{"compound": "BaZrPt", "space_group": "#129", "method": "DFT-r2SCAN", "electrical resistivity at 300 K [micro-ohm cm]": 40.4}
{"compound": "Pt", "space_group": "#166", "measured": "Pt (Fm-3m): resistivity 9.83 μΩ cm (annealed)", "method": "DFT-PBEsol", "electrical resistivity at 300 K [micro-ohm cm]": 15.2}